Computed values

According to DFT (r2SCAN), the AlGa₂Sc(110) surface (P4/mmm) has a surface energy per unit area of 1.2 J m⁻².